First-principles data

At the r2SCAN+rVV10 level, the (111) surface of TaAs2 (space group No. 12) shows a work function of 4.97 eV.
At the r2SCAN+rVV10 level, the (2-1-16) surface of Zr2Te3 (space group No. 148) shows a work function of 4.06 eV.
At the DFT-r2SCAN level, the (100) surface of Zn4Zr5 (space group No. 139) shows a work function of 3.84 eV.
According to DFT-PBEsol, the (11-20) surface of Ir2Sb3 (space group No. 194) has a work function of 4.69 eV.
According to DFT-PBEsol, the (210) surface of Co2P (space group No. 225) (spin polarization neglected) has a work function of 5.09 eV.
At the DFT-r2SCAN level, the (01-12) surface of ScMo2C2H (space group No. 164) shows a work function of 3.81 eV.
According to DFT-r2SCAN, the (116) surface of PtPd2Ta (space group No. 139) has a work function of 4.54 eV.
At the DFT-r2SCAN level, the (041) surface of Pt5Si3 (space group No. 55) shows a work function of 5.11 eV.